Simulation summary

We ran SevenNet-l3i5 (machine-learned potential) on RbMgZnBO3Br2 in R3 and found that its bulk modulus is 23 GPa.

We ran DFT (PBEsol) on ordered Ba1.5Sr0.5AuO2Br in Cm and found that its bulk modulus is 47 GPa.